Formula, Case, Method, Remark, Result
gaseous AlPhCl, name: chloro(phenyl)aluminium, CCSD(T)//ωB97X-D3(BJ), not checked against measurements, vertical ionization energy 7.70 eV; adiabatic ionization energy 6.82 eV; vertical electron affinity 1.39 eV; adiabatic electron affinity 1.85 eV; anion vertical detachment energy 2.25 eV
gaseous NiBr2, name: nickel dibromide, B2GP-PLYP-D3(BJ)//ωB97X-D3(BJ), not checked against measurements, vertical ionization energy 10.65 eV; adiabatic electron affinity 3.59 eV
gaseous MgH(NHMe), name: hydrido(methylamido)magnesium, PBE0-D3(BJ)//ωB97X-D3(BJ), not checked against measurements, vertical ionization energy 7.90 eV; adiabatic ionization energy 7.61 eV; adiabatic electron affinity 0.32 eV; anion vertical detachment energy 0.82 eV
gaseous ZrH3(SH), name: trihydrido(sulfanyl)zirconium, PBE0-D3(BJ)//ωB97X-D3(BJ), not checked against measurements, vertical ionization energy 10.12 eV; adiabatic ionization energy (the cation is rearranged) 7.97 eV; vertical electron affinity 0.77 eV; adiabatic electron affinity 1.19 eV; anion vertical detachment energy 1.39 eV
gaseous CuH(acac), name: (acetylacetonato)hydridocopper, B2GP-PLYP-D3(BJ)//ωB97X-D3(BJ), not checked against measurements, vertical ionization energy 8.91 eV; adiabatic ionization energy (the cation is rearranged) 5.76 eV
gaseous FeOCl2, name: dichlorooxoiron, PBE0-D3(BJ)//ωB97X-D3(BJ), not checked against measurements, vertical ionization energy 10.77 eV; adiabatic ionization energy (the cation is rearranged) 10.00 eV; vertical electron affinity 3.43 eV; adiabatic electron affinity 4.01 eV; anion vertical detachment energy 4.36 eV
gaseous TeBr(NH2), name: amidobromotellurium, ωB97M-V//ωB97X-D3(BJ), not checked against measurements, vertical ionization energy 8.50 eV; adiabatic ionization energy 8.26 eV; vertical electron affinity 0.34 eV; adiabatic electron affinity 1.58 eV; anion vertical detachment energy 2.72 eV
gaseous MnCpF, name: (cyclopentadienyl)fluoromanganese, B2GP-PLYP-D3(BJ)//ωB97X-D3(BJ), not checked against measurements, vertical ionization energy 8.61 eV
gaseous PCl, name: phosphorus monochloride, B2GP-PLYP-D3(BJ)//ωB97X-D3(BJ), not checked against measurements, vertical ionization energy 9.28 eV; adiabatic ionization energy 9.15 eV; vertical electron affinity 0.91 eV; adiabatic electron affinity 1.07 eV; anion vertical detachment energy 1.19 eV
gaseous Ni(CO)2(CNMe), name: dicarbonyl(methyl isocyanide)nickel, PBE0-D3(BJ)//ωB97X-D3(BJ), not checked against measurements; the double hybrid and the other functionals disagree, vertical ionization energy 7.29 eV; adiabatic ionization energy 6.77 eV
gaseous TiHF2, name: difluorohydridotitanium, ωB97M-V//ωB97X-D3(BJ), not checked against measurements, vertical ionization energy 9.46 eV; adiabatic ionization energy 9.05 eV; vertical electron affinity 0.85 eV; adiabatic electron affinity 1.14 eV; anion vertical detachment energy 1.41 eV
gaseous Ba(OH)2, name: dihydroxobarium, PBE0-D3(BJ)//ωB97X-D3(BJ), not checked against measurements, vertical ionization energy 8.69 eV; adiabatic ionization energy 7.92 eV; vertical electron affinity 0.31 eV; adiabatic electron affinity 0.37 eV; anion vertical detachment energy 0.41 eV
gaseous RhCl(CO), name: carbonylchlororhodium, ωB97M-V//ωB97X-D3(BJ), not checked against measurements; a ground state's spin is unsure, vertical ionization energy 9.68 eV; adiabatic ionization energy 9.11 eV; vertical electron affinity 2.55 eV; adiabatic electron affinity 2.71 eV
gaseous CHBr, name: bromomethylene, ωB97M-V//ωB97X-D3(BJ), a ground state's spin is unsure, vertical ionization energy 9.59 eV; adiabatic ionization energy 8.99 eV
gaseous W(CO)(NH3), name: ammine(carbonyl)tungsten, B2GP-PLYP-D3(BJ)//ωB97X-D3(BJ), not checked against measurements, vertical ionization energy 5.84 eV; adiabatic ionization energy 5.82 eV; vertical electron affinity 0.23 eV; adiabatic electron affinity 0.46 eV; anion vertical detachment energy 0.56 eV
gaseous SiF3(dmae), name: (2-dimethylaminoethoxy)trifluorosilane, B2GP-PLYP-D3(BJ)//ωB97X-D3(BJ), not checked against measurements, vertical ionization energy 10.57 eV; adiabatic ionization energy (the cation is rearranged) 8.00 eV